First-principles data

We ran HSE06 on MgHg2Te3 (Imm2) (at 2 GPa) and found that its volume is 33.2 Å³ per atom.